DFT results

Q: What does HSE06 give for Cu on Si's site near the interface of pseudomorphic Si0.75Ge0.25 on Si(001) (2.0 Å into the Si0.75Ge0.25 from interface 1, at a site bonded to 4 Si) (remark: one site in one model; this method missed its lab check)?
A: The 63Cu isotropic hyperfine interaction at the main spin-bearing atom, charge state 0 is -56.5 MHz.